Computed values

Task: estimate the an optimally tuned hybrid (PBE-based, with a spin-orbit correction) result for chalcopyrite ZnSnP$_{2}$ (I$\bar{4}$2d).
Answer: calculated optimally tuned hybrid-functional separation between the lowest direct gap and the fundamental gap 0.00 eV

Task: estimate the an optimally tuned hybrid (PBE-based) result for perovskite KMgF$_{3}$.
Answer: calculated optimally tuned hybrid-functional separation between the lowest direct gap and the fundamental gap 0.29 eV, optimally tuned short-range exact-exchange fraction 46.5 % and spread of the WF selected for tuning 0.66 Å²

Task: estimate the an optimally tuned hybrid (PBE-based, with a spin-orbit correction) result for Ga-jadeite (NaGaSi$_{2}$O$_{6}$).
Answer: calculated optimally tuned hybrid-functional separation between the lowest direct gap and the fundamental gap 0.11 eV

Task: estimate the an optimally tuned hybrid (PBE-based, with a spin-orbit correction) result for Sr2Sc2O5 (C2/m).
Answer: calculated optimally tuned hybrid-functional separation between the lowest direct gap and the fundamental gap 0.03 eV

Q: What does an optimally tuned hybrid (PBE-based, with a spin-orbit correction) give for orthorhombic As1 Cd1 P1 (Pna2$_{1}$)?
A: The calculated optimally tuned hybrid-functional separation between the lowest direct gap and the fundamental gap is 0.12 eV.

Task: estimate the an optimally tuned hybrid (PBE-based) result for P2S3 (C2/m).
Answer: calculated optimally tuned hybrid-functional separation between the lowest direct gap and the fundamental gap 0.54 eV, optimally tuned short-range exact-exchange fraction 20.4 % and spread of the WF selected for tuning 2.50 Å²

Task: estimate the an optimally tuned hybrid (PBE-based, with a spin-orbit correction) result for zinc-blende CuCl (F-43m).
Answer: calculated optimally tuned hybrid-functional separation between the lowest direct gap and the fundamental gap 0.00 eV